Simulation summary

We ran r²SCAN+rVV10 on Nb(111) (Im3̄m) grown on RbO(011) (Immm) and found that its smallest cross-interface atomic separation is 1.80 Å and its interfacial dipole shift is 2.12 eV.
When V₂O₅(001) (P2₁/m) grown on Zr₂N₂S(0001) (P6₃/mmc) is calculated with r²SCAN+rVV10, the work of separation is 0.691 J m⁻², the smallest cross-interface atomic separation is 2.20 Å and the interfacial dipole shift is 1.74 eV.